Computed values

With rev-vdW-DF2//r²SCAN+rVV10, we obtain for the removal of one surface atom as Ti(g) on rearranged bare-surface C54-TiSi₂(001) with 15.3 O atoms per nm² adsorbed (1.57 nm² surface cell) (remark: not checked against measurements; a rebuilt layer, which a real surface needn't reach; an upper bound) a removal energy (at the easiest site found, with any ligands taken from the surface) of 7.24 eV.
With HSE06//r²SCAN+rVV10, we obtain for the removal of one surface atom as AlBr3(g) on originally bare (11̄02) face of alpha-Al₂O₃ with 4.1 oxygen atoms removed per square nanometer and 2 Br put in place of each (1.22 nm² surface cell) (remark: not checked against measurements; a rebuilt layer, which a real surface needn't reach; an upper bound) a removal energy (at the easiest site found, with any ligands taken from the surface) of 2.00 eV.
Calculations on the removal of one surface atom as CF4(g) on initially bare 4H-SiC(112̄0) slab + 14.9 F nm⁻² (1.07 nm² surface cell) with HSE06//r²SCAN+rVV10 (remark: not checked against measurements; a rebuilt layer, which a real surface needn't reach; an upper bound) yield a removal energy (at the easiest site found, with any ligands taken from the surface) of 5.77 eV.
Calculations on the removal of one surface atom as Ga(g) on initially bare GaAs(110), after adsorbing 0.7 O per nm² (1.35 nm² cell) with HSE06//r²SCAN+rVV10 (remark: not checked against measurements; a rebuilt layer, which a real surface needn't reach; an upper bound) yield a removal energy (at the easiest site found, with any ligands taken from the surface) of 4.76 eV.
With RPBE//r²SCAN+rVV10, we obtain for the removal of one surface atom as GeBr2(g) on Ge(110), with one H on each top Ge atom, after replacing 4.4 H per nm² by Br (1.36 nm² cell) (remark: not checked against measurements; an upper bound) a removal energy (at the easiest site found, with any ligands taken from the surface) of 1.40 eV.
Calculations on the removal of one surface atom as NH3(g) on GaN(0001), with NH2 on three in four of the top Ga atoms and NH3 on the rest, after adsorbing 7.6 HCl per nm² (1.05 nm² cell) with rev-vdW-DF2//r²SCAN+rVV10 (remark: not checked against measurements; a rebuilt layer, which a real surface needn't reach; an upper bound; the polar slab has an unscreened field) yield a removal energy (at the easiest site found, with any ligands taken from the surface) of 1.02 eV.
Calculations on the removal of one surface atom as SiF4(g) on a-Si₃N₄ with F and NH (rearranged) plus 6.9 adsorbed HF per nm² (1.16 nm² surface cell) with RPBE//r²SCAN+rVV10 (remark: not checked against measurements; a rebuilt layer, which a real surface needn't reach; an upper bound; one patch of a glass that a learned potential made) yield a removal energy (at the easiest site found, with any ligands taken from the surface) of 2.62 eV.
Calculations on the removal of one surface atom as Ru(g) on ruthenium (0001) surface, bare before adsorption, with 5.3 × 10¹⁴ I atoms/cm² adsorbed (0.76 nm² surface cell) with r²SCAN+rVV10 (remark: not checked against measurements; an upper bound) yield a removal energy (at the easiest site found, with any ligands taken from the surface) of 8.33 eV.
With rev-vdW-DF2//r²SCAN+rVV10, we obtain for the removal of one surface atom as SiF4(g) on α-quartz SiO2(10-10) with 7.6 vicinal silanols per nm², after adsorbing 4.6 HF per nm² (1.31 nm² surface cell) (remark: not checked against measurements; an upper bound) a removal energy (at the easiest site found, with any ligands taken from the surface) of 2.77 eV.
With rev-vdW-DF2//r²SCAN+rVV10, we obtain for the removal of one surface atom as CCl(g) on diamond(111), with one H on each top C atom, after replacing 18.3 H per nm² by Cl (0.88 nm² cell) (remark: not checked against measurements; a rebuilt layer, which a real surface needn't reach; an upper bound) a removal energy (at the easiest site found, with any ligands taken from the surface) of 10.63 eV.
Calculations on the removal of one surface atom as SiI4(g) on CoSi₂(111) with an Si-Co-Si surface trilayer, originally bare, with an adsorbed I density of 8.2 atoms nm⁻² (1.10 nm² surface cell) with RPBE//r²SCAN+rVV10 (remark: not checked against measurements; an upper bound) yield a removal energy (at the easiest site found, with any ligands taken from the surface) of -0.33 eV.